* intermetallic CaRhZn5 in P4/mmm, no. 123: HSE computed E_gap 0.0 eV
* intermetallic TiTa4Mo in C2/m, no. 12, under uniaxial strain of +1.5% in the [100] direction, other dimensions fixed: AM05 density of states N(E) averaged over approximately E_F ± 0.2 eV 1.353 states/eV per atom
* sodium aluminum sulfide NaAlS2 in C2/c, no. 15: HSE enthalpy of formation -1.3 eV atom⁻¹
* Ag2ZnSiSe3S in Pmn2_1, no. 31: PET-OMat-S+D3(BJ) (machine-learned potential) aggregate shear-wave velocity V_S 1.855 km s⁻¹, Debye temperature Θ_D from the average sound velocity 218.9 K
* intermetallic Pt2CdGa in P4/mmm, no. 123: r²SCAN density of states N(E) averaged over approximately E_F ± 0.2 eV 0.287 states/eV per atom, G_Hill 42.72 GPa, Young's modulus E in the Hill approximation 118.4 GPa, elastic tensor component C11 229.8 GPa, elastic tensor component C12 124.6 GPa, elastic tensor component C13 156.3 GPa
* LuInSe2 in R3m: PET-OMat-S (machine-learned potential) G_Hill 18.90 GPa, Young's modulus E in the Hill approximation 48.57 GPa, elastic tensor component C11 64.25 GPa, elastic tensor component C12 21.83 GPa, elastic tensor component C13 23.43 GPa, elastic tensor component C33 74.11 GPa
* barium calcium palladium oxide BaCaPd2O6 in Amm2, no. 38: SevenNet-l3i5+D3(BJ) (machine-learned potential) enthalpy of formation -1.4 eV atom⁻¹
* Ga2AlPSb2 in P3m1, no. 156, (10-10) in-plane biaxial strain of -2%: r²SCAN V/N 25 Å3/atom
* beryllium magnesium zinc sulfide BeMgZn2S4 in P-42m, no. 111, (100) plane strained biaxially by -1.5%, remaining dimensions unchanged: AM05 strain energy per atom 5.109 meV atom⁻¹, ⟨σ_∥⟩ (tension positive) -2.568 GPa
* Ru2Co2PtNi in P4/mmm: GGA-PBEsol V/N 12 Å3/atom
* MnSeF in P3m1, no. 156, [11-20]–[1-100] shear strain: +2.25%: r2SCAN+SOC magnetic moment 1.3 μB per atom
* LaTi2Al4 in I4/mmm: GGA-PBEsol (remark: without LO-TO splitting) ω_max(Γ) 286 1/cm
* intermetallic Al2PtPd in P4/mmm, no. 123: PET-OMat-S (machine-learned potential) bulk modulus B_0 162 GPa
* francium silver sulfide FrAgS in Cmcm, no. 63: GGA-PBEsol average high-frequency dielectric constant 4.481, long-wavelength index of refraction (isotropic average) 2.117
* rock-salt lead telluride, under uniaxial strain of +1.5% in the [110] direction: r²SCAN ρ 7.923 g cm⁻³, average nearest-neighbour interatomic distance 3.266 Å, minimum first-shell coordination distance d_min of Te 3.266 Å, longest Te bond length in the first coordination shell 3.278 Å, average transverse strain -0.453 % [expt.: unstrained PbTe (Fm-3m): density = 8.2379 g/cm³ (single crystal, 303.2 K)]
* gallium(III) telluride in Cc, no. 9: r²SCAN max. Γ phonon freq. (computed cell) 232.6 1/cm